Lu3CuO6 in P-1
functional: r2SCAN meta-GGA
formation energy: -3.05 eV/atom

Y8Ge5Se in I-4
functional: r2SCAN meta-GGA
states at the Fermi level per eV per atom of its element (Y 4d): 0.88
states at the Fermi level per eV per atom of its element (Ge 4s): 0.006
states at the Fermi level per eV per atom of its element (Ge 4p): 0.090
states at the Fermi level per eV per atom of its element (Se 4p): 0.049

BaPbF6 in R-3m
functional: r2SCAN meta-GGA
bulk over shear modulus: 2.50
longitudinal sound speed: 3.73 km/s
transverse sound speed: 1.90 km/s
mean sound speed: 2.13 km/s
Debye temperature: 253 K
minimum lattice thermal conductivity: 0.66 W/(m K)

Sr2RhPt3In4 in P-4m2
functional: r2SCAN meta-GGA
colour CIELAB (L*): 83
colour CIELAB (a*): -1
colour CIELAB (b*): 9
colour CIELAB (C*): 9

MgPuI6 in P-31m
functional: r2SCAN+rVV10
distance to the next valence band of its spin: 0.07 eV

UPb3 in Pm-3m
functional: r2SCAN meta-GGA
interband ε2 (3 eV): 14
interband ε2 (5 eV): 8.8

C10H14MgN4O8 in P-1
functional: r2SCAN+rVV10
field gradient Vzz (Mg): -1.17 ×10²¹ V/m²
field gradient's asymmetry (Mg): 0.74
quadrupole coupling size (Mg): 5.61 MHz
highest NQR line (Mg): 1.55 MHz

KNaOsCl6 in P312
functional: r2SCAN+rVV10
formation energy: -1.35 eV/atom

YSc2Se3 in Immm
functional: r2SCAN meta-GGA
unscreened plasma energy of free electrons: 4.95 eV
least unscreened plasma energy over polarisations: 3.81 eV
lowest plasmon: 18.25 eV
plasmonic quality −ε1/ε2 at 633 nm: 1.2
sunlight absorbed by an opaque piece: 38 %
daylight through a 10 nm film: 74 %

Cm2Br3 in C2/m
functional: r2SCAN+rVV10 shifted to the HSE06 gap
theoretical onset above band gap: 0.10 eV
onset of direct absorption at 10 per μm: 1.47 eV
direct absorption at 589 nm: 19 per μm
efficiency of an ideal solar cell 0.5 μm thick by direct absorption: 29.5 %

YTiAs2 in R-3m
functional: r2SCAN meta-GGA
band centre from the Fermi level (filled shells, As 4p): -3.33 eV

Co5RhS8 in F-43m
functional: HSE06 hybrid DFT
theoretical least direct gap: 1.30 eV

HfNb2Ge in Cmcm
functional: r2SCAN meta-GGA
field gradient Vzz (Hf): -14.2 ×10²¹ V/m²
field gradient's asymmetry (Hf): 0.67
quadrupole coupling size (Hf): 1158 MHz
highest NQR line (Hf): 237 MHz
field gradient Vzz (Ge): -2.48 ×10²¹ V/m²
field gradient's asymmetry (Ge): 0.60

K2LiTiAs2 in Ibam
functional: r2SCAN+rVV10
mean Bader basin volume (K): 23.0 Å³
mean Bader basin volume (Li): 4.0 Å³
mean Bader basin volume (Ti): 12.9 Å³
mean Bader basin volume (As): 44.1 Å³

V2GeN in P63/mmc
functional: r2SCAN meta-GGA
unscreened plasma energy of free electrons: 3.46 eV
least unscreened plasma energy over polarisations: 2.79 eV
lowest plasmon: 17.05 eV
plasmonic quality −ε1/ε2 at 633 nm: 0.25
sunlight absorbed by an opaque piece: 41 %
daylight through a 10 nm film: 29 %

CrIrPd2 in P4/mmm
functional: r2SCAN meta-GGA
interband ε2 (3 eV): 14
interband ε2 (5 eV): 6.9